At the r²SCAN level, an O atom (bonded to 2 In and 1 Ga; 2.90 Å from the defect) at an O vacancy holding one H (charge +1; as H on metal; the missing O was bonded to 1 In and 2 Ga; nearest metals Ga at 1.6 Å, Ga at 2.8 Å, In at 2.8 Å, In at 2.9 Å and Zn at 3.2 Å) in a-InGaZnO (In:Ga:Zn = 1:2:1) (remark: such values missed their lab check; a learned potential made the glass) shows an oxygen-17 quadrupolar coupling C_Q of 4.69 MHz and an electric field gradient asymmetry parameter of 0.36.